Computed values

## alpha-boron (R-3m), (10-10) in-plane biaxial strain of -1.6%
r2SCAN results
mean electron mass: 0.65 m_e
measured: unstrained B (β-rhombohedral, R-3m): electron mass = 4.5 m_e

## Na2SeO (P-6m2)
PBE results
mean electron mass: 0.50 m_e

## Pb2SnTiO6 (P4mm)
PBE results
mean electron mass: 0.46 m_e

## Ba2SrTi3O9 (P4mm), +2.4% biaxial strain in the (001) plane, other dimensions held
PBEsol results
mean electron mass: 0.61 m_e

## NaLiTa2O6 (R32)
PBEsol results
remark: doubtful
mean electron mass: 0.58 m_e

## alpha-NaAlO2 (R-3m), +2.4% biaxial strain in the (0001) plane
LDA results
mean electron mass: 0.37 m_e

## AlF3 (Pm-3m), -3% biaxial strain in the (001) plane
vdW-DF-cx results
mean electron mass: 0.57 m_e

## Y2ScInN4 (R3m), [1-100]–[0001] shear strain: +2.25%
PBEsol results
remark: doubtful
mean electron mass: 0.37 m_e

## Li8PbGeO8 (Amm2)
LDA results
mean electron mass: 0.62 m_e

## MgZnSc4O8 (F-43m), +2.4% strain along the [001] axis, no transverse cell relaxation
PBEsol results
mean electron mass: 0.53 m_e

## KNiPS4 (P42/mnm), (001) in-plane biaxial strain of +3%
PBEsol results
mean electron mass: 1.29 m_e

## PbCaZrSnO6 (F-43m)
PBE results
remark: doubtful
mean electron mass: 0.37 m_e

## CaMgGe (F-43m)
PBE results
mean electron mass: 0.35 m_e

## InGa2Al2N5 (R3m), (11-20) in-plane biaxial strain of -1.6%
PBEsol results
mean electron mass: 0.20 m_e

## Ge2N2O (Cmc21), (001) in-plane biaxial strain of +2%
mBJ results
mean electron mass: 0.35 m_e

## Ag2PbGeSe4 (I-4)
PBE results
mean electron mass: 0.47 m_e